Computed values

| Compound | Case | Functional | Remark | net number of Rh atoms deposited per unit area per cycle at 200 °C [atoms/nm²] | net number of Rh atoms deposited per unit area per cycle at 300 °C [atoms/nm²] | net number of Rh atoms deposited per unit area per cycle at 400 °C [atoms/nm²] |
|---|---|---|---|---|---|---|
| thermal ALD of Rh on Rh(111) using Rh(EtCp)(COD) followed by HCOOH | doses: 10 Pa for 2 s then 100 Pa for 10 s, with 5 s purges, cod: 1,5-cyclooctadiene | a mean-field microkinetic model on optB88-vdW//rev-vdW-DF2 (worse than guessing on published processes) | this model missed its lab check; the model has no sink for the precursor's carbon, so any that stays limits growth; no growth of Rh, with solid C favoured; that may be false, as this functional puts deposition too far uphill | 0.00 | 0.00 | 0.00 |